Calculated properties

Formula & Symmetry & Case & Theory & Remark & Result \\
\hline
polar orthorhombic (Pca21) Hf$_{0.5}$Zr$_{0.5}$O$_{2}$ with Ca on 3.12% of the cation sites and compensating vacancies on 1.56% of the O sites & - & (001) film at -3% biaxial strain, one quasi-random Zr16Hf15CaO63 cell, uniform polarization reversal with oxygen crossing the cation planes, through Pbcm & r2SCAN+rVV10 & this method missed its lab check; real films switch at far lower fields & intrinsic E$_{c}$ from the steepest slope of the path (forward) 17.4 MV/cm; homogeneous-switching coercive field from the path's steepest slope, backward 19.1 MV/cm \\
zinc-blende aluminum antimonide & - & C-for-Al substitution (C$_\text{Al}$), charge +1, no free-carrier scattering, 1e20 defects/cm³ & HSE06 (partly with r2SCAN force constants) + T-matrix and Boltzmann transport & the same calculation in r2SCAN missed its lab check on dopants that give free carriers & phonon thermal conductivity at 300 K with the defect's mass mismatch but unchanged force constants 64.7 W/m·K \\
a free-standing (0001) film of 2 cation layers cut from wurtzite (P63mc) GaN & - & 2×2 cell, with 3 × (OH⁻ added on the positive face and H⁺ added on the negative face) per 35 Å² cell & r2SCAN+rVV10 & not checked against measurements & surface energy σ (mean of both faces, relative to the crystal and free H2O at 0 K) 0.29 J/m2; energy above the bulk hexagonal wurtzite phase (P63mc) plus free H$_{2}$O at 0 K 160.4 meV per cation \\
elementary step TiBr$_{2}$* → TiBr* + Br* on the Al-terminated (110) surface of γ-TiAl & - & - & r2SCAN+rVV10//rev-vdW-DF2 & the same calculation in rev-vdW-DF2 missed its lab check; the energy of spin polarization is rev-vdW-DF2's; the slab's lower magnetic state isn't used & forward activation barrier from the adsorbed reactant 0.96 eV \\
aqueous [ZrCl$_{3}$(OH)(H$_{2}$O)$_{2}$] complex & - & distorted octahedral, singlet & ωB97M-V/SMD//B3LYP-D4 with no outer waters & - & intrinsic atomic orbital partial charge on zirconium 1.39 e; IAO atomic charge averaged over the Cl ligands -0.49 e; mean q$_{IAO}$ per H₂O ligand 0.18 e; net IAO charge on coordinated hydroxide -0.29 e; maximum hydrogen IAO charge 0.444 e \\
Ta(NMe2)5 adsorbed on bare amorphous InGaZnO4 & - & coverage 0.86 per nm², reacted: split into TaC8H24N4 (on Ga and O) and C2H6N (on Ga), 1 Ta-N bond opened & HSE06-D3//r2SCAN+rVV10 & not checked against measurements; one small patch, and a learned potential made the glass; other products may be lower & reaction energy for chemisorption from the gas, with reaction at the surface (negative = exothermic) -3.77 eV \\
freestanding ($\bar{1}$11)-oriented monoclinic Hf$_{0.5}$Zr$_{0.5}$O$_{2}$ (P21/c) thin film with a thickness of 6 cation layers & - & Hf and Zr in alternate planes, bare, doped with 2 Y for Hf and 1 O vacancy per 44 Å² cell, dopants in the second cation layer & PBEsol on r2SCAN+rVV10 geometries & not checked against measurements; includes a move of the O vacancy to the surface & E$_{sol}$ (from bixbyite Y$_{2}$O$_{3}$, releasing m-HfO$_{2}$) 0.191 eV per Y; doping-induced change in the vacuum level difference (dopant-side surface minus opposite surface) -0.71 eV \\
bare Ru(0001) & - & reaction [C6H13S]* + Ru(tmm)(CO)3 → [C6H13S]Ru(tmm)(CO)2* + CO (Ru(tmm)(CO)3 = tricarbonyl(trimethylenemethane)ruthenium) at a full inhibitor layer of hexanethiol (bound by HexSH → C6H13S* + ½ H2; 5.7 per nm²), less one molecule per cell,, 1.57 nm² cell, gas at 10 Pa & transition-state theory on r2SCAN+rVV10 & not checked against measurements; from a constrained structure, not a true saddle; the final products' energy is unknown; with estimated vibrations & log10(net TOF / s⁻¹) at 150 °C, without competing reactions -23.5; log10(net TOF / s⁻¹) at 250 °C, without competing reactions -19.2; log10(net TOF / s⁻¹) at 350 °C, without competing reactions -16.3 \\
the gas-phase dissociation MoCpCl(CO)2 → MoCp(CO)2 + Cl & - & - & PBE0-D3(BJ)//ωB97X-D3(BJ) & not checked against measurements; a ground state's spin is unsure & bond dissociation energy (BDE) at 0 K 3.90 eV \\
hexagonal LaAg$_{3}$Al$_{2}$ & #191 & r2SCAN structure & r²SCAN & - & product of bulk resistivity and electron mean free path for current along a, with constant mean free path 16.6 ×10⁻¹⁶ Ω m²; ρλ along the c axis at constant λ 11.4 ×10⁻¹⁶ Ω m²; ratio λ/⟨σ⟩ of mean free path to direction-averaged conductivity (constant λ) 14.4 ×10⁻¹⁶ Ω m² \\
amorphous multicomponent oxide with In, Ga and Zn cations in a mole ratio of 2:3:1 & - & O atom (bonded to 1 In, 2 Ga and 1 Zn at 1.85 to 2.30 Å), defect-free, quenched sample 2 & r²SCAN & such values missed their lab check; a learned potential made the glass & ¹⁷O QCC (C_Q) -2.45 MHz; quadrupole asymmetry parameter η 0.74 \\
Pd adatom at a close-packed W(110) step & - & - & transition-state theory on r2SCAN+rVV10 & this method missed its lab check on barriers; the slab's magnetism may be an artefact & per-path rate constant for adatom hopping on the terrace at 25 °C 1600 s⁻¹; per-path rate constant for adatom hopping on the terrace at 100 °C 97000 s⁻¹; per-path rate constant for adatom hopping on the terrace at 250 °C 1e+07 s⁻¹; per-path rate constant for adatom hopping on the terrace at 400 °C 1.4e+08 s⁻¹ \\
β-Si$_{3}$N$_{4}$(0001) with 6.0 × 10^14 cm⁻² NH$_{2}$ and 6.0 × 10^14 cm⁻² NH & - & etch step (*N)2(*NH)Si(NH2) + H2O(g) → (*N)2(*NH)Si(OH) + NH3(g) (H2O replacing NH2), 1.50 nm² cell & ωB97M-V//r2SCAN+rVV10 with a CCSD(T) cluster correction & r2SCAN+rVV10 missed its lab check on barriers & activation energy from the adsorbed state 1.71 eV; transition state energy with respect to the separated reactants 1.32 eV; reverse activation energy from the adsorbed products 2.24 eV \\
a-Al$_{2}$O$_{3}$ with an OH site density of 7.2 sites/nm² & - & reaction [C2H5O]* + Mo(NtBu)2(NMe2)2 → NMe2* + [C2H5O]Mo(NtBu)2(NMe2) (Mo(NtBu)2(NMe2)2 = bis(tert-butylimido)bis(dimethylamido)molybdenum) at a full inhibitor layer of ethanol (bound by EtOH + OH* → C2H5O* + H2O; 5.4 per nm²), less one molecule per cell,, 1.11 nm² cell & r2SCAN+rVV10 & not checked against measurements; one patch of a glass that a learned potential made; the slab has a lower form & reaction energy to the fully separated products, referenced to the separated reactants 0.39 eV \\
surface reaction CH$_{3}$C_ads → CH$_{3}$_ads + C$_{ads}$ over Rh(211) & - & - & harmonic transition-state theory on RPBE//rev-vdW-DF2 & - & log10 of the rate constant of the forward reaction in s⁻¹ at 200 °C -2.0; log10 of the rate constant of the forward reaction in s⁻¹ at 300 °C 0.7; log10 of the rate constant of the forward reaction in s⁻¹ at 400 °C 2.6; log10 of the site-normalized backward rate constant in s⁻¹ at unit coverages, 300 °C 1.9 \\
gas-phase reaction Al(EtCp)I2 → Al(cyclo[C(CH2)CHCHCHCH])I2 + CH3 & - & - & a collision-limit estimate on ωB97M-V//PBE0-D3(BJ) with Lindemann falloff & not checked against measurements & upper-limit log10 k (k in s⁻¹) at 300 °C with 100 Pa of N$_{2}$ as bath gas -11.8 \\
fluorinated bixbyite In2O3(111), with 3.4 F per nm² & - & ligand transfer F* + SOCl2 → Cl* + SOFCl, which hands Cl to a top In atom (originally bonded to 3 O and 3 F), 1.78 nm² cell & ωB97M-V//r2SCAN+rVV10 & r2SCAN+rVV10 missed its lab check on barriers; a higher saddle may lie on the way; the barrier may be largely the molecule's release from another site & activation energy from the adsorbed state 1.41 eV; transition state energy with respect to the separated reactants 0.43 eV; reverse activation energy from the adsorbed products 0.28 eV \\
CrB-type NbB & Cmcm & - & r2SCAN (VASP) & not checked against measurements & G/A (ballistic) across (111) 0.494 ×10¹⁵ S/m²; average Sharvin conductance per unit area over all plane orientations 0.523 ×10¹⁵ S/m² \\
the reaction cyclo[C(CHCH2)CHCHCHCH]* → cyclo[C(CHCH)CHCHCHCH]* + H* on Co(0001) & - & - & RPBE//rev-vdW-DF2 & - & forward activation barrier from the adsorbed reactant 0.65 eV \\
monoclinic HfO$_{2}$, space group P21/c, with Si substituted on 9.38% of the cation sublattice & - & stress-free, one quasi-random Hf29Si3O64 cell & HSE06 & the monoclinic phase is strongly distorted & mean strain-clamped static permittivity, electronic plus ionic 18.0; smallest principal static relative permittivity, strain-clamped 14.8; intermediate principal component of the static permittivity tensor (clamped) 17.8; maximum principal static dielectric constant, strain-clamped 21.3 \\
cubic ruthenium aluminide (RuAl) & #221 & in uniaxial strain normal to (111), lateral lattice held & r²SCAN & run without spin, though a magnetic state lies lower at the highest stress & interatomic distance of the most elongated Ru-Al neighbor pair at 15% strain in tension 2.969 angstrom \\
gaseous HfOBr2 & - & name: dibromooxohafnium & binary-encounter-Bethe (BEB) theory on Hartree-Fock orbitals with an ωB97M-V threshold & not checked against measurements; Hartree-Fock's electronic state may differ from DFT's & k$_{iz}$ (Maxwellian, T$_{e}$ = 2 eV) 2.6e-16 m³/s; k$_{iz}$ (Maxwellian, T$_{e}$ = 3 eV) 2.5e-15 m³/s; k$_{iz}$ (Maxwellian, T$_{e}$ = 5 eV) 1.8e-14 m³/s; k$_{iz}$ (Maxwellian, T$_{e}$ = 10 eV) 9.2e-14 m³/s \\
Ru_i in amorphous Al$_{3}$O$_{3}$N & - & charge 0, mean over cells' lowest sites & DD-PBE0 on r2SCAN geometries & not checked against measurements; a learned potential made the glass & insertion energy relative to an isolated Ru atom -1.29 eV \\
amorphous gallium zinc oxide with an atomic Ga:Zn ratio of 1:1 & - & Zn atom (bonded to 4 O; 3.27 Å from the defect) at interstitial H (charge -1; as H on metal; nearest metals Zn at 1.6 Å, Zn at 1.9 Å, Ga at 2.2 Å, Ga at 3.0 Å and Ga at 3.1 Å) & HSE06 on r2SCAN geometries & such values missed their lab check; a learned potential made the glass; usually not the lowest form at this charge & ⁶⁷Zn C_Q 10.5 MHz \\